* C2H5OH on the adsorbate-free GaSb(110) surface, non-dissociative adsorption, θ = 0.63 nm⁻²: r2SCAN+rVV10 (remark: this method missed its lab check) adsorption energy (negative if bound) -0.98 eV
* OH-terminated amorphous SiO<sub>2</sub> (4.1 OH nm⁻²), band of the rock of CH2 bonded to C and Si (mixed with the rock of CH3 bonded to C; rock of CH2 bonded to two C; one mode per cell) at the reacting site before the step O-H* + O-Si(nPr)Cl2* → (O)2Si(nPr)Cl* + HCl (earlier: Si(nPr)Cl3 binds at O-H and loses Cl as HCl), cell covering 1.5 square nanometres: r2SCAN+rVV10 (remark: such values missed their lab check in r2SCAN+rVV10; one small patch, and a learned potential made the glass) ω<sub>harm</sub> 811 cm^-1, harmonic frequency of the deuterated isotopologue (D replacing H) 604 cm^-1
* Ir(CH<sub>2</sub>CHCH)* → Ir* + CH<sub>2</sub>CHCH* on the Ir(100) surface: optB88-vdW//rev-vdW-DF2 (remark: this method puts whole depositions too far uphill) reaction energy at infinite separation of the adsorbed species -0.07 eV
* ruthenocene (RuCp2) on the adsorbate-free Ru(10-10) surface, coverage 1.09 per nm², reacted: split into RuC10H9 (on Ru) and H (on Ru), 4 Ru-C and 1 C-H bonds opened: vdW-DF2 (remark: the same calculation in r2SCAN+rVV10 missed its lab check; other products may be lower) reactive adsorption energy E<sub>ads</sub> vs. gas-phase adsorbate (more negative = stronger binding) -2.21 eV
* LaF3(0001), ligand transfer F* + ZrCl4 → Cl* + ZrFCl3, which hands Cl to a top La atom (originally bonded to 9 F), 1.33 nm² cell: r2SCAN+rVV10 (remark: not checked against measurements) ΔE<sub>ads</sub> before reaction (negative if bound) -2.12 eV, energy of the separated products relative to the separated reactants -0.35 eV, energy of reaction from the isolated reactants to the adsorbed products, without desorption -2.09 eV, desorption energy of the product molecule 1.75 eV
* the reaction RuH2* → RuH* + H* on Al/Ru-terminated RuAl(110): r2SCAN+rVV10//rev-vdW-DF2 (remark: the same calculation in rev-vdW-DF2 missed its lab check; the energy of spin polarization is rev-vdW-DF2's; the slab's lower magnetic state isn't used) E<sub>a</sub> from the adsorbed reactant 0.22 eV
* sapphire (Al<sub>2</sub>O<sub>3</sub>), osmium substitutional on aluminum (Os<sub>Al</sub>), lowest-energy configuration for each charge state: r²SCAN (remark: not checked against measurements) V<sub>rel</sub> (q = 0) 7.7 Å^3
* the reactant complex of the gas-phase ligand exchange Al(CH3)2Cl + SnCl4 → Al(CH3)Cl2 + Sn(CH3)Cl3, singlet: r2SCAN-D4//ωB97X-D3(BJ) (remark: not checked against measurements) relative enthalpy at 298 K (vs. separated reactants) -40.2 kJ mol⁻¹
* β-Si<sub>3</sub>N<sub>4</sub>, phosphorus substitutional on silicon (P<sub>Si</sub>), q = -3, P displaced from the lattice site on relaxation, similar to a vacancy–interstitial complex: r²SCAN P displacement from the ideal lattice site 1.80 Å
* vanadium solute at the Σ3[1-10](111) symmetrical tilt grain boundary in body-centered cubic molybdenum, solute at the Mo site with the most free volume, 1 atom per 0.69 nm²: r²SCAN (remark: this method missed its lab check) energy change on moving the solute from a substitutional site in bulk Mo to the segregation site 0.42 eV
* product complex of the gas-phase ligand exchange Ir(CH2CHCHCH2)Cp + Al(CH3)3 → Ir(CH2CHCHCH2)(CH3) + Al(CH3)2Cp, multiplicity: singlet: ωB97M-V//ωB97X-D3(BJ) (remark: not checked against measurements) relative enthalpy at 298 K (vs. separated reactants) 30.4 kJ mol⁻¹
* TiN(001)/a-SiO<sub>2</sub>/TiN(001) MIM structure with 1.7 added oxygen atoms per nm², Si atom (bonded to 3 O at 1.61 to 1.71 Å and 1 Si at 2.46 Å; 1.5 Å from the defect's centre; 3.0 Å into the amorphous SiO2 from the electrode's outer plane) at an O vacancy (3.9 Å into the amorphous SiO2 from the electrode's outer plane) in a stack: LAK ΔSCF on r2SCAN geometries (remark: atoms' shifts narrowly missed their lab check; one small model of the interface; the frozen core made Si's shifts 12% too large in test molecules) Si 2p core-level shift (CLS) referenced to the same atom in the defect-free cell -0.78 eV
* clean Si<sub>0.25</sub>Ge<sub>0.75</sub>(001)(2×1), band of the antisymmetric P-H stretch of PH2 bonded to Si (one mode per cell) at the reacting site after the step PH3(g) → PH2* + H* (at the two atoms of one dimer (bare Si and bare Si)), cell covering 2.5 square nanometres: PBEsol (remark: not checked against measurements; the product may have lower forms) IR intensity per cell with the field normal to the surface 1.0 km/mol
* pristine Al(111), intact adsorbed Ti(NMe2)4, surface coverage 0.91 nm⁻²: r2SCAN on r2SCAN+rVV10 geometries (remark: partly dissociated, with a bond stretched by over 18%) WF after adsorption 2.82 eV
* GaAs, beryllium–oxygen defect pair (Be<sub>Ga</sub>–O<sub>As</sub>), charge -1, spin 1/2, about Cs symmetry, nucleus: As with 4 Ga at 2.46 Å, 6.21 Å from the atom with the most spin, mean of 2 alike: HSE06 (remark: this charge is never the stable one; the isotropic part lacks core polarization; in a test radical the isotropic part was over 25% off the all-electron value) ⁷⁵As A-tensor principal value closest to zero 52.0 MHz, ⁷⁵As A-tensor principal value (second largest in magnitude) 53.3 MHz, principal HFCC A(⁷⁵As), greatest in magnitude 68.5 MHz
* bare GeO<sub>2</sub> rutile (110), etch step *GeBr2 + HBr(g) → *GeBr2-Br + H (on 1 O) (HBr splitting its H-Br bond; once the site has reacted with 2 HBr), computational cell spanning 1.07 nm² in the surface plane: rev-vdW-DF2//r2SCAN+rVV10 (remark: not checked against measurements; other bonds change too; sensitive to the slab's thickness; the product isn't quite the equation's) reverse activation energy 0.26 eV
* hexagonal La2O3 (space group P-3m1), Mn on La's site, charge +2, spin 1, about C3v symmetry, nucleus: O with 1 Mn at 1.73 Å and 3 La at 2.46 Å, 1.73 Å from the atom with the most spin: r2SCAN on HSE06 geometries eQV_zz/h at the ¹⁷O nucleus -5.96 MHz, Voronoi spin population of the atom 0.081 electrons
* polar orthorhombic HfO<sub>2</sub> with Ti substituting for 6.25% of the cations, biaxially strained (-2%) (111) film, single Hf<sub>30</sub>Ti<sub>2</sub>O<sub>64</sub> SQS, coherent polarization reversal by exchange of the polar and nonpolar spacer layers: HSE06 on r2SCAN+rVV10 geometries (remark: not checked against measurements) barrier height for polarization switching 38.9 meV per formula unit
* AlN, hafnium–zirconium defect pair (Hf<sub>Al</sub>–Zr<sub>Al</sub>), charge 0, spin 1, about Cs symmetry, nucleus: Zr with 5 N at 2.09 to 2.79 Å, part of the defect and with the most spin: r2SCAN on HSE06 geometries (remark: hardly checked against measurements for such a metal; the ground state is unsure; the orbital term is left out, and may be large; the isotropic part lacks core polarization; in a test radical the isotropic part was over 25% off the all-electron value) b(⁹¹Zr) (axial hf coupling, A∥ = a + 2b) -7.64 MHz
* Si on S's site in free-standing monolayer 1T-ZrS2: HSE06 (remark: such sites, shapes and spins missed their lab check) net Bader charge of Si in the 0 charge state -0.20 e, total spin magnetization for charge state -1 1 μB, Si–Zr bond length to the nearest neighbor (q = -1) 2.56 Å, net Bader charge of Si in the -1 charge state -0.82 e, total spin magnetization for charge state -2 0.0 μB, Si–Zr bond length to the nearest neighbor (q = -2) 2.56 Å
* cleavage of SiCl<sub>4</sub>* into SiCl<sub>3</sub>* + Cl* on a δ-Ni<sub>2</sub>Si(100) slab (cell axes b < a < c) terminated by Ni and pre-covered by 15.3 Si per nm², 1.05 nm² of surface per periodic cell: harmonic transition-state theory on optB88-vdW//rev-vdW-DF2 (remark: the same calculation in rev-vdW-DF2 missed its lab check on clean surfaces' barriers) log10(k<sub>1</sub>/s⁻¹), forward step, T = 200 °C 4.9, log10(k<sub>1</sub>/s⁻¹), forward step, T = 300 °C 6.2, log10(k<sub>1</sub>/s⁻¹), forward step, T = 400 °C 7.1, log10 k<sub>b</sub> (s⁻¹ per site, unit coverages) at 300 °C -1.7, base-10 logarithm of the reactive sticking coefficient at 300 °C -4.7
* hafnon (HfSiO<sub>4</sub>), fluorine–titanium defect pair (F<sub>O</sub>–Ti<sub>Hf</sub>), charge -1, spin 1, about Cs symmetry, nucleus: Hf with 8 O at 2.10 to 2.31 Å, 3.55 Å from the atom with the most spin: PBEsol on HSE06 geometries (remark: hardly checked against measurements for such a metal; the isotropic part lacks core polarization) isotropic hyperfine coupling constant of ¹⁷⁷Hf 9.16 MHz, dipolar ¹⁷⁷Hf hyperfine coupling constant T (A∥ = a<sub>iso</sub> + 2T) -0.20 MHz
* restructured clean m-ZrO<sub>2</sub>(001) after adsorption of 2.8 HBr molecules per nm², simulation cell with a 1.07 nm² cross-section parallel to the surface: r2SCAN+rVV10 (remark: a rebuilt layer, which a real surface needn't reach) vacuum-level shift ΔE<sub>vac</sub> from the unmodified surface, with the slab-interior potential as reference 0.12 eV
* Cr at the Rh(111)/β-Si<sub>3</sub>N<sub>4</sub>(0001) coincidence interface, one solute atom per 1.56 nm², with Si<sub>3</sub>N<sub>4</sub> strained 2% and 2% to fit a 25:3 surface-cell match at 30° rotation: RPBE (remark: the same calculation in r2SCAN missed its lab check; an idealized interface, with no sites tried inside the Si3N4; the fracture surfaces are metastable) Rice-Wang change in work of separation per solute atom, solute on the Rh fracture surface (negative if embrittling) -0.02 eV